MACE-MPA-0 (machine-learned potential) run on Ba9Ga4 in I4/m (remark: without LO-TO splitting) finished: top optical phonon = 93 cm⁻¹
SG4 run on PtNi₃Al₆ (11-20) surface in P3m1, no. 156, 6.1 Å film finished: work function = 4.66 eV